Calculations on a two-dimensional structure of InSbSSe2 [P3m1] (N = 2 layers) with HSE06+D3(BJ) (remark: doubtful) yield an ionization potential of 5.01 eV.